Computed values

According to AM05, Cd1 Ga3 O12 Sc3 Zn2 [#8] (ε = -3% along [010], all other strain components zero) has a calculated minimum direct band gap of 2.346 eV.